Calculated properties

We ran rev-vdW-DF2 on Sn2W4Te7SSe4 [P1] (remark: doubtful: the cell and its end members may not have kept one structure) and found that its energy of mixing from W2SnS4Se2 and W2SnTe4Se2 in the Cm structure is 12.41 meV/atom.